DFT results

| Crystal | System | Method | Remark | In 3d5/2 BE (vs. E_vac of the adsorbate-free surface, one-point calibration to experiment) [eV] |
|---|---|---|---|---|
| bixbyite (Ia-3) In2O3 with a hydroxylated (111) face carrying bridging OH at an areal density of 3.4 nm⁻² | surface In atom (bonded to 5 O; 1.5 Å below the adsorbate-free surface's top heavy atom) beside the adsorbed product of the step O-H* + AlCl3 → O-AlCl2* + HCl, coverage 0.56 × 10¹⁴ cm⁻² | PBEsol ΔSCF on r²SCAN+rVV10 geometries | its lab check passed, but had no case like this; its calibration, in a metal, may not carry over; the product may have lower forms | 448.69 |